Simulation summary

Compound & Symmetry & Functional & Result \\
\hline
Z-phase CrNbN & - & r²SCAN & quadrupole coupling size (Nb) 43.4 MHz; highest NQR line (Nb) 7.23 MHz; field gradient Vzz (N) 1.12 ×10²¹ V/m²; field gradient's asymmetry (N) 0.00; quadrupole coupling size (N) 0.556 MHz; highest NQR line (N) 0.417 MHz \\
C$_{20}$H$_{14}$BN & P2$_{1}$, no. 4 & r2SCAN+rVV10 & quadrupole coupling size (N) 2.16 MHz; highest NQR line (N) 1.80 MHz \\